Calculated properties

Q: What does MS-B86bl give for D019 InNi₃ (biaxial ε∥ = +4.5%, (0001) plane)?
A: The average DOS within approximately ±0.2 eV of the Fermi level is 0.751 states/eV per atom, the spin polarization around the Fermi energy is -37.99 % and the maximum spin magnetic moment on a single atom is 0.333 μB.

Q: What does HSE12s give for cubic CuPd₂Sn in Fm-3m, cubic?
A: The average DOS within approximately ±0.2 eV of the Fermi level is 0.294 states/eV per atom and the mean magnitude of the group velocity on the Fermi surface is 11.93 10⁵ m/s.

Task: estimate the LDA result for TiTa2Se4 in C2/m.
Answer: average DOS within approximately ±0.2 eV of the Fermi level 0.644 states/eV per atom, spin polarization around the Fermi energy 12.89 % and maximum spin magnetic moment on a single atom 0.574 μB

Task: estimate the PBEsol result for cubic AuRh₇ in Fm-3m, cubic (-2.4% axial strain in the [110] direction).
Answer: average DOS within approximately ±0.2 eV of the Fermi level 1.596 states/eV per atom, E_strained − E_unstrained 10.01 meV per atom and stress along the uniaxial loading direction (positive for tension) -10.14 GPa